DFT-HSE06 gives a Ce_Mo center in 2H-MoTe2 (remark: not checked against measurements) a lowest stable net charge of -2 e.